DFT-HSE06 gives a neutral missing selenium atom (site 2 of 5) in Cd8S2Se5Te (#8) (32-site supercell) a theoretical widest gap near the Fermi level of 1.489 eV and a theoretical gap between filled and empty levels of 1.489 eV.
HSE12s gives rhombohedral BiBaO3 a theoretical widest gap near the Fermi level of 0.994 eV and a theoretical gap between filled and empty levels of 0.994 eV.
DFT-HSE06 predicts that AlIn5N5As (#156) (remark: doubtful: the k-points may have missed a band edge, or a crossing of bands) has a theoretical widest gap near the Fermi level of 0.265 eV and a theoretical gap between filled and empty levels of 0.265 eV.
GW (G₀W₀@r2SCAN) gives neutral cadmium on the magnesium site (site 3 of 3) in Zn2CdMg3Te6 (#8) (36-site supercell) a theoretical widest gap near the Fermi level of 2.570 eV and a theoretical gap between filled and empty levels of 2.570 eV.